Within DFT-r2SCAN, Ti₃Fe₈Ge in #160 is found to have a magnetization of 1.13 T and a spin polarization at the Fermi level of -11 %. Mn2FeGaO6 in P1 was studied in r²SCAN+U, where its magnetization equals 0.34 T. Within r²SCAN+U, Fe₃(PO₄)₄ in #14 is found to have a magnetization of 0.49 T and a spin polarization at the Fermi level of 100 %. Na₂YbNb₂O₇ in #44 was studied in DFT-r2SCAN, where its magnetization equals 0.019 T and its spin polarization at the Fermi level equals -84 %.